## orthorhombic nickel monogermanide (space group #62)
PBEsol results
average DOS within approximately ±0.4 eV of the Fermi level: 0.315 states/eV per atom

## VGeAs (space group #107)
N12 results
remark: without LO-TO splitting
highest optical phonon frequency at Γ: 254 cm-1

## tin(II) sulfide (space group #156), (0001)-plane biaxial strain: +1.5%
rev-vdW-DF2 results
remark: doubtful: it relaxed to a cell whose proportions differ from the given one's by over 8%
strain energy: 1.897 meV/atom
mean in-plane stress σ∥ (positive = tensile): 0.772 GPa

## magnesium carbodiimide (space group #194)
HISS results
calculated minimum direct band gap: 6.074 eV

## ZnIrF₆ (space group #148)
MACE-MPA-0 (machine-learned potential) results
compression modulus: 27 GPa

## cubic perovskite barium metasilicate
mBJ results
calculated minimum direct band gap: 2.855 eV

## In2Al4P5Sb (space group P3m1)
PBEsol results
remark: doubtful
c-axis κ_lat at 300 K: 8.400 W/(m·K)

## KHO (space group P21)
r²SCAN results
low-frequency dielectric constant: 7.7